Compound, Symmetry, Method, Compression modulus [GPa]
B2AsBi, "P-4m2, tetragonal", PBEsol, 107
CaHfIr2Al, I-4m2, PBEsol, 131